{"compound": "Ac2BeO4", "space_group": "P21/c", "system": "(001) surface", "method": "r2SCAN meta-GGA", "surface energy per unit area [J/m^2]": 0.98}
{"compound": "CoCaN", "space_group": "P42/mmc", "system": "(102) slab", "method": "r2SCAN meta-GGA", "surface energy per unit area [J/m^2]": 1.46}